First-principles data

tetragonal InAlTe2 (I-42d, no. 122) / r²SCAN+rVV10 / effective mass of electrons in the (001) plane: 0.33 mₑ / electron m* (∥ c): 0.48 mₑ
rhombohedral Tl2Hg(SeO3)2 (R-3m, no. 166) / r2SCAN / effective mass of electrons in the (001) plane: 0.53 mₑ / electron m* (∥ c): 5.5 mₑ
monoclinic Ba3MnSb2O9 (C2/c, no. 15) / r²SCAN+U / effective electron mass at 12° to the c direction: 0.37 mₑ / electron effective mass along [010]: 0.42 mₑ / CB effective mass me* at 12° from the a* direction: 0.43 mₑ
monoclinic BaCuNpSe3 (P2_1/m, no. 11) / r²SCAN+rVV10 / effective mass of electrons at an angle of 2° to the crystallographic a axis: 0.19 mₑ / electron mass 2° off the ab-plane normal: 0.66 mₑ / electron effective mass along [010]: 0.99 mₑ
trigonal FrV(SO4)2 (P-3, no. 147) / r²SCAN+U / effective mass of electrons in the (001) plane: 4.2 mₑ
RbAgTeCl6 (P312) / r²SCAN+rVV10 / effective mass of electrons in the (001) plane: 2.6 mₑ / electron m* (∥ c): 1.4 mₑ
trigonal BaMnUO6 (P312, no. 149) / r²SCAN+U / effective mass of electrons in the (001) plane: 10 mₑ / electron m* (∥ c): 10 mₑ
8-MnP4 (C2/c) / r2SCAN / electron mass 3° off the [10−1] direction: 1.3 mₑ / electron effective mass along [010]: 1.4 mₑ / CB effective mass me* at 28° from the a* direction: 2.2 mₑ
monoclinic NdDy2In3Se6 (C2/m, no. 12) / r²SCAN+rVV10 / electron effective mass along a: 0.45 mₑ / electron effective mass along [010]: 0.50 mₑ / conduction-band effective mass normal to the (001) plane: 5.5 mₑ
monoclinic Sr(NH3)2Br2 (C2/m, no. 12) / r²SCAN+rVV10 / electron mass 27° off the [10−1] direction: 0.40 mₑ / electron mass 15° off the [101] direction: 0.43 mₑ / electron effective mass along [010]: 0.44 mₑ
monoclinic ZnFeSnF6 (C2, no. 5) / r²SCAN+U / electron m* (∥ c): 0.57 mₑ / electron effective mass along a: 0.64 mₑ / electron effective mass along [010]: 0.64 mₑ
orthorhombic SrIn2Se2S2 (Cccm, no. 66) / r²SCAN+rVV10 / electron effective mass along a: 0.18 mₑ / electron m* (∥ c): 0.37 mₑ / electron effective mass along [010]: 0.44 mₑ
PbY6O12 (P-1) / r2SCAN / effective mass of electrons at an angle of 7° to the crystallographic a axis: 0.72 mₑ / electron mass 8° off the ab-plane normal: 6.5 mₑ / me* at 7° from b: 28 mₑ
trigonal Hg3SiSe2F6 (P-3m1, no. 164) / r²SCAN+rVV10 / effective mass of electrons in the (001) plane: 0.59 mₑ / electron m* (∥ c): 1.2 mₑ
Rb2Na2ThS4 (C2/m) / r²SCAN+rVV10 / electron effective mass along [010]: 0.67 mₑ / electron m* (∥ c): 0.79 mₑ
C22H38N2O6S2 (P-1) / r²SCAN+rVV10 / effective mass of electrons at an angle of 5° to the crystallographic a axis: 5.1 mₑ / effective electron mass at 17° to the b* axis: 19 mₑ
tetragonal NaZnP (P4/nmm, no. 129) / r2SCAN / effective mass of electrons in the (001) plane: 0.19 mₑ / electron m* (∥ c): 4.5 mₑ
trigonal ErLuAg2O4 (P-3m1, no. 164) / r2SCAN / effective mass of electrons in the (001) plane: 0.85 mₑ / electron m* (∥ c): 0.34 mₑ
monoclinic SmScGe2O7 (C2, no. 5) / r2SCAN / effective electron mass at 21° to the c direction: 0.43 mₑ / electron effective mass perpendicular to that direction: 0.53 mₑ
monoclinic C14H8N2S2 (P2_1/c, no. 14) / r²SCAN+rVV10 / electron mass 14° off the ab-plane normal: 2.0 mₑ / electron effective mass along [010]: 3.0 mₑ / effective mass of electrons at an angle of 14° to the crystallographic a axis: 5.6 mₑ
monoclinic Rb2ThCl8 (C2/m, no. 12) / r²SCAN+rVV10 / electron mass 3° off the [101] direction: 16 mₑ
monoclinic BaGa2TiO6 (C2/c, no. 15) / r2SCAN / effective electron mass at 3° to the c direction: 0.49 mₑ / CB effective mass me* at 3° from the a* direction: 0.85 mₑ / electron effective mass along [010]: 0.87 mₑ
orthorhombic AgPdGaO4 (Imma, no. 74) / r2SCAN / electron effective mass along a: 0.43 mₑ / electron m* (∥ c): 0.48 mₑ / electron effective mass along [010]: 0.79 mₑ
monoclinic CeTi2O6 (C2/c, no. 15) / r2SCAN / electron mass 2° off the [10−1] direction: 39 mₑ